First-principles data

## CH3OH(ads) → CH2OH(ads) + H(ads) on Ru(0001) at a C2H5 precoverage of 5.9 nm⁻², A = 1.02 nm²
rev-vdW-DF2 results
remark: this method missed its lab check on clean surfaces' barriers; the barrier may be too high, as the path starts above the reactants' lowest state; it binds differently on the clean surface
TS energy shift, covered minus clean surface, gas-referenced: 0.95 eV